Calculated properties

Within r2SCAN meta-GGA, the anti-phase boundary on the (110) plane in boron monoarsenide (F$\bar{4}$3m) (laterally shifted from the ideal geometry, 3% out-of-plane tension, constant-stress work term included) is found to have an expansion normal to the fault plane of 0.015 Å. Within r2SCAN meta-GGA, the coherent twin boundary on (111) in GaAs (F-43m) (a rotation twin) is found to have an expansion normal to the fault plane of 0.015 Å and a change in electron potential energy across the fault in the direction of the cation face of -0.001 eV. Within r2SCAN meta-GGA, the coherent twin boundary on (111) in ZnSe (F-43m) (a rotation twin) is found to have an expansion normal to the fault plane of 0.012 Å and a change in electron potential energy across the fault in the direction of the cation face of 0.006 eV. Within r2SCAN meta-GGA, the coherent twin boundary on (111) in ZnS (F-43m) (a rotation twin, under 3% compressive strain along the plane's normal, counting the work against that constant stress) is found to have an expansion normal to the fault plane of 0.013 Å and a change in electron potential energy across the fault in the direction of the cation face of 0.015 eV.